Simulation summary

[r²SCAN+U+rVV10 shifted to the HSE06 gap] CsMgTiBr6 [C2]: static refractive index n(0) = 1.77, ion-clamped dielectric constant = 3.12, index of refraction n for 589 nm light = 1.82, long-wavelength Δn = 0.019, birefringence at 589 nm = 0.026, E_onset (direct absorption, α = 1/μm) = 3.79 eV
[r²SCAN+rVV10 shifted to the HSE06 gap] AgVBr6 [R-3]: static refractive index n(0) = 3.95, ion-clamped dielectric constant = 15.6, index of refraction n for 589 nm light = 1.58, long-wavelength Δn = 0.339, birefringence at 589 nm = 0.579, E_onset (direct absorption, α = 1/μm) = 0.90 eV
[r²SCAN shifted to the HSE06 gap] SrEuCu2Se2F2 [P4mm]: static refractive index n(0) = 2.29, ion-clamped dielectric constant = 5.25, index of refraction n for 589 nm light = 2.43, long-wavelength Δn = 0.124, birefringence at 589 nm = 0.178, E_onset (direct absorption, α = 1/μm) = 2.64 eV
[r²SCAN+rVV10 shifted to the HSE06 gap] C8H7N9O8 [P-1]: static refractive index n(0) = 1.79, ion-clamped dielectric constant = 3.20, index of refraction n for 589 nm light = 1.84, long-wavelength Δn = 0.257, birefringence at 589 nm = 0.293, reciprocal dispersive power = 18
[r²SCAN shifted to the HSE06 gap] K2MnH9 [P-62m]: static refractive index n(0) = 1.71, ion-clamped dielectric constant = 2.91, index of refraction n for 589 nm light = 1.74, long-wavelength Δn = 0.000, birefringence at 589 nm = 0.001, reciprocal dispersive power = 34
[r²SCAN+rVV10 shifted to the HSE06 gap] Cs2Nd2PaSe6 [C2/m]: static refractive index n(0) = 2.17, ion-clamped dielectric constant = 4.70, index of refraction n for 589 nm light = 2.40, long-wavelength Δn = 0.154, birefringence at 589 nm = 0.356, E_onset (direct absorption, α = 1/μm) = 2.08 eV
[r²SCAN+rVV10 shifted to the HSE06 gap] SbNS2F6 [C2/m]: static refractive index n(0) = 1.90, ion-clamped dielectric constant = 3.61, index of refraction n for 589 nm light = 2.06, long-wavelength Δn = 0.967, birefringence at 589 nm = 1.290, E_onset (direct absorption, α = 1/μm) = 3.45 eV
[r²SCAN+rVV10 shifted to the HSE06 gap] C8H2Cu2N12O [C2/c]: static refractive index n(0) = 1.76, ion-clamped dielectric constant = 3.11, index of refraction n for 589 nm light = 1.80, long-wavelength Δn = 0.228, birefringence at 589 nm = 0.251, reciprocal dispersive power = 30